Simulation summary

formula; symmetry; case; lab value; functional; remark; result
Mg2CdZnO4; P4/mmm; neutral Cd vacancy, 32-atom cell; -; PBEsol+D3; doubtful: the moment doesn't fit the electron count, so bands are partly filled on this k-mesh; "total spin moment ms of the cell 1.027 Bohr magnetons; maximum site-projected spin moment 0.186 Bohr magnetons"
Ti6TaAlC4; P-6m2, #187; O_i^0 defect, 48 atoms per supercell, pure elements as reference; -; DFT (LDA); doubtful: it includes the strain energy of another functional's geometry; defect formation enthalpy ΔHf -6.0 eV
D011 NiAl3; -; -; formation enthalpy = -36 kcal/mol (orthorhombic, 298 K); SevenNet-0 (machine-learned potential); -; formation enthalpy -0.4 eV atom⁻¹
layered LiNbO2; -; Pt_Li defect, substitution level 1/8; -; optB88-vdW; doubtful: it includes the strain energy of another functional's geometry; ΔE_sub 6.2 eV
TaRh2Zn(100) surface; I4/mmm, #139; 10.2 Å thick film; -; hybrid DFT (HSE06); -; density of electronic states g(E) within roughly 0.2 eV on either side of the Fermi level 0.521 states/eV per atom
Hf3RhCo2; Cmmm, #65; -; -; DFT (r2SCAN); -; mean atomic volume 16 Å³/atom
As3Se2; R-3m, #166; V_Se^0 defect, supercell size: 35 atoms, chemical potential limit: As-rich; -; HSE06+D3(BJ); doubtful: it includes the strain energy of another functional's geometry; defect formation enthalpy ΔHf -0.1 eV
Fe2AgS3; Cmce, #64; -; -; PET-OMat-S (machine-learned potential); doubtful: it relaxed to a cell whose proportions differ from the given one's by over 8%; formation enthalpy -0.3 eV atom⁻¹
ordered NpAs0.75P0.25; Im-3m, #229; -; -; MACE-MPA-0 (machine-learned potential); -; ΘD (elastic) 140.8 K
BaCdAsF; P4/nmm; (100) surface, 13.1 Å film; -; DFT (LDA); doubtful: it includes the strain energy of another functional's geometry; γ_surf 0.8 J m-2
Co2Ni7; -; (11-20)-oriented film, t_film ≈ 8 Å, surface ∥ parent {211}_cubic, outermost Ni → Fe; -; DFT (PBEsol); -; calculated band gap 0.0 eV
ordered In0.75Ga0.25Sb; C2, #5; -; -; hybrid DFT (HSE06); -; density of electronic states g(E) within roughly 0.4 eV on either side of the Fermi level 0.367 states/eV per atom
SnZnGe2O6; R3, #146; -; -; r2SCAN+D3(BJ)-ATM; -; density of electronic states g(E) within roughly 0.4 eV on either side of the Fermi level 0.115 states/eV per atom
Y4Ge2N; I4/mmm, #139; -; -; DFT (r2SCAN); -; formation enthalpy -1.2 eV atom⁻¹
Ca2Rh4NiB4; Fmmm, #69; -; -; DFT (r2SCAN); -; "cell length a 5.483 Å; unit-cell edge length b 9.315 Å; c-axis lattice parameter 11.22 Å"
KBH4; P42/nmc; (001) surface, 9.8 Å film; -; hybrid DFT (HSE06); -; ionization potential (IP) 7.6 eV
Co4Zn(110) surface; I4/m, #87; 11.8 Å thick film; -; HISS; doubtful: the cells may be in different spin or electronic states, so their differences needn't come from the stated change; "density of electronic states g(E) within roughly 0.2 eV on either side of the Fermi level 0.136 states/eV per atom; spin polarisation of the electronic states near the Fermi level 67.29 %; maximum site-projected spin moment 2.177 Bohr magnetons"
BaAs3; P21/c; (100) surface, 12.9 Å film; -; SevenNet-0 (machine-learned potential); -; γ_surf 0.2 J m-2
Ti5Ni7; P-3m1, #164; Cu_Ni defect (12-fold site), substitution level 1/21; -; DFT (PBEsol); -; density of electronic states g(E) within roughly 0.4 eV on either side of the Fermi level 1.242 states/eV per atom
MgCd2HgTe4(11-20) surface; P3m1, #156; 4.6 Å thick film; -; DFT (PBEsol); -; ionization potential (IP) 5.6 eV
LaCoAs2; I4/mmm, #139; V_As^0 defect (4-fold site), 32 atoms per supercell; -; PBEsol+DMFT; -; "highest long-lived on-site d-electron moment in the paramagnetic (PM) phase 0.797 Bohr magnetons; maximum instantaneous local moment of a d shell 1.605 Bohr magnetons"
TiCo2NiSi2(100) surface; Pmn2_1, #31; 3.6 Å thick film; -; HISS; doubtful: it includes the strain energy of another functional's geometry; γ_surf 2.2 J m-2
Fe4Co6NiPd5; P-1, #2; -; -; MACE-MPA-0 (machine-learned potential); -; ΘD (elastic) 373.4 K
MgZnC2N4; P2/m; -; -; DFT (LDA); doubtful; hole effective mass mh* harmonically averaged over directions 0.757 mₑ